Compound & Space group & Case & Theory & Volume [Å³/atom] \\
\hline
CoIrNi$_{2}$CuAl$_{5}$ & Pm & - & SevenNet-0 (machine-learned potential) & 12.7 \\
ScVSi$_{2}$ & Pmma & - & DFT-PBE & 15.3 \\
Mn$_{2}$CoCuSb$_{2}$ & P$\bar{4}$m2 & - & DFT-PBEsol & 16.8 \\
TaNbCN & P3m1 & -1.2% biaxial strain in the (11-20) plane & PET-OMat-S (machine-learned potential) & 13.8 \\